Calculated properties

| compound | system | functional | remark | result |
|---|---|---|---|---|
| Si(100)-(2×1):H with one H on each dimer atom | etch step (*Ge)(*Si)(*SiH)SiH + HCl(g) → (*Si)(*SiH)SiHCl + *GeH (HCl breaking the Si-Ge back bond; Ge in place of one of the site's Si neighbours), 1.18 nm² cell | HSE06-D3(BJ)//r²SCAN+rVV10 | r2SCAN+rVV10 missed its lab check on barriers; a lower path may exist | activation energy from the adsorbed state 1.44 eV; TS energy relative to separated reactants 1.21 eV; E$_a$,rev 1.27 eV; overall activation barrier (maximum energy increase from any state to a subsequent one) 1.44 eV |
| methylated amorphous SiO$_2$ as a model for SiOCH, with 2.8 Si–CH$_3$ nm⁻² and 1.4 OH nm⁻² | reaction O-H* + HfCl4 → O-HfCl3* + HCl, 1.45 nm² cell | optB88-vdW//r²SCAN+rVV10 | r2SCAN+rVV10 missed its lab check on barriers; one patch of a glass that a learned potential made; the slab may have a lower form | activation barrier from the adsorbed state 0.64 eV; TS energy relative to separated reactants -0.39 eV |